Crystal & Space group & System & Functional & Remark & Result \\
\hline
Zr$_{2}$MnCu & P4/mmm & P4/mmm order with 67% unlike pairs & GGA-PBEsol & - & N(E) within ~0.4 eV of E$_{F}$ 0.977 states/eV per atom; energy per atom referenced to the P4/mmm-ordered phase with 33% unlike pairs 36.45 meV per atom \\
Rb2CoF6 & Fm-3m & -3.6% uniaxial strain along [001], other dimensions held & GGA-PBEsol & - & N(E) within ~0.2 eV of E$_{F}$ 0.889 states/eV per atom; spin polarization P close to the Fermi level -100 %; largest local spin magnetic moment μ$_{spin}$ 0.774 μ_B \\
Bi$_{2}$Sb$_{4}$SeTe$_{8}$ & Cm & +1.2% biaxial strain in the (001) plane & HSE06+D3 & - & volume 33 Å³/atom \\
ScSb & P4/mmm & - & HSE & doubtful: it relaxed to a cell whose proportions differ from the given one's by over 8% & theoretical band gap E$_{g}$ 0.0 eV \\
C4H2N2O4 & P21/c & - & HSE06+D3(BJ) & - & theoretical min. direct gap 3.862 eV \\
GeSeTe & - & two-dimensional crystal, -1% biaxial strain in its plane & GGA-PBEsol & doubtful & E$_{vac}$ − E$_{F}$ 5.0 eV \\
Sc2OsPd & P4/mmm & on the lattice of Sc2OsNi & PBEsol+DMFT & - & theoretical band gap E$_{g}$ 0.0 eV \\
Sc6HfGeN & F-43m & - & HSE & - & theoretical band gap E$_{g}$ 0.0 eV \\
K$_{2}$CuAuCl$_{6}$ & I4/mmm & +1.5% biaxial strain in the (001) plane & HSE & - & unit-cell edge length a 7.276 Å; lattice constant c 10.63 Å; mass density 3.252 g cm⁻³; ⟨d$_{NN}$⟩ 2.536 Å; shortest K nearest-neighbour distance 3.674 Å; maximum first-shell K–neighbour separation r$_{max}$ 3.709 Å \\
CrRu$_{2}$MgZn & Pmmn & +1.5% biaxial strain in the (100) plane & r²SCAN & - & maximum first-shell Cr–neighbour separation r$_{max}$ 3.143 Å; out-of-plane strain normal to (100) -1.236 % \\
TaNb5C6 & R32 & -1% biaxial strain in the (0001) plane & r²SCAN & - & theoretical band gap E$_{g}$ 0.0 eV \\
In4PAsSb2 & Amm2 & at 1 GPa & B3PW91 & - & volume 31 Å³/atom \\